Simulation summary

We ran the Bethe-Salpeter equation for an X-ray absorption spectrum (on r2SCAN's bands) on Be2ClF7 (Cc) and found that its Cl K-edge XANES first-peak cross section (BSE) is 1.26 Mb.